1. Li2CO3(001)–Co(0001) interface: r2SCAN+rVV10 (remark: this method failed a lab check: a work of adhesion's change between two substrates) separation work 0.49 J/m^2, Wad (capped at 2γ_metal) 0.49 J/m^2, θc 144 degrees
2. In0.625Al0.375As0.75Sb0.25–AlAs1−xSbx (x = 0.8125) heterointerface on a (001) GaSb substrate: HSE06 with spin–orbit coupling CBO (AlAs0.1875Sb0.8125 relative to In0.625Al0.375As0.75Sb0.25) 0.763 eV, VBO (In0.625Al0.375As0.75Sb0.25 relative to AlAs0.1875Sb0.8125) 0.001 eV, theoretical band gap of In0.625Al0.375As0.75Sb0.25 0.676 eV, theoretical band gap of AlAs0.1875Sb0.8125 1.441 eV
3. BiITe/PtSe2 vdW heterojunction: r2SCAN+rVV10 Eb 13.35 meV/Å^2, interlayer spacing 3.518 Å, interfacial dipole -0.11 eV
4. Ti(0001) on C(0001) (graphite structure): r2SCAN+rVV10 interfacial separation 1.91 Å
5. Na(110) on Si-ended La2SiO5(010) (X1 oxyorthosilicate structure): r2SCAN+rVV10 interfacial separation 1.70 Å
6. hexagonal InN(10-10) covered by tetragonal NbP(101): r2SCAN+rVV10 (remark: this method failed a lab check: work of separation) ideal work of separation (W_sep) 2.18 J/m^2
7. Mo3Si contact to ZnSe(001): r2SCAN with HSE06 band edges (remark: this method failed a lab check: a barrier's change between two contacts on one III–V crystal; this method failed a lab check: a barrier's change between two nitrides or other such compounds on Si or Ge) n-type barrier height 1.37 eV, p-type barrier height 0.92 eV
8. ScGa2 contact to CdS(0001): DFT (r2SCAN) specific interfacial energy -0.39 J/m^2
9. MoxW1−xS2 (x = 0.75)/HfS2 vdW heterojunction: r2SCAN+rVV10 with HSE06 band edges (remark: this method failed a lab check: barrier for holes) VBO (HfS2 relative to Mo0.75W0.25S2) -0.701 eV
10. orthorhombic Al4CO4(110) covered by InSe(0001) [P6_3/mmc]: r2SCAN+rVV10 ideal work of separation (W_sep) 0.24 J/m^2, shortest distance across the interface 2.78 Å, interfacial dipole -0.48 eV
11. ZnO(11−20)–Ir(001) interface: r2SCAN+rVV10 interfacial separation 1.97 Å
12. La2Ni3 contact to ZnS(110): r2SCAN with HSE06 band edges (remark: this method failed its lab check) n-type barrier height 0.61 eV, p-type barrier height 2.75 eV